| Formula | Symmetry | System | Theory | Remark | Result |
|---|---|---|---|---|---|
| ordered LiInS0.5Te1.5 | C2 | substitutional Sb impurity at the Te site (Sb_Te) (site 1 of 2), 1-in-12 replacement | r²SCAN+D3(BJ)-ATM | doubtful: it includes the strain energy of another functional's geometry | substitution energy E_sub 1.59 eV |
| enargite-type Cu3SbS4 | - | substitutional Nb impurity at the Sb site (Nb_Sb), 1-in-4 replacement | HSE06 | doubtful: it includes the strain energy of another functional's geometry | substitution energy E_sub -2.62 eV |
| Nb2TiGe2 (100) | P4/mbm | 13.5 Å slab | r2SCAN | - | surface formation energy 2.51 J/m^2 |
| Zn3Au2Y3 | - | slab cut parallel to the (010) plane, roughly 10 angstroms thick, using the ordered phase's crystallographic axes, outermost yttrium atoms replaced by gadolinium | PBEsol | - | WF 3.16 eV |